| Formula | System | Method | Remark | Work function of the uncoated surface [eV] |
|---|---|---|---|---|
| unmodified copper (100) | ordered monolayer of the carboxylic acid C5H10O2 (R-COOH → RCOO* + ½ H2, R = butyl), 5.26 molecules per nm², 2 per cell | optB88-vdW on rev-vdW-DF2 geometries | not checked against measurements; noisy by about 0.05 eV | 4.83 |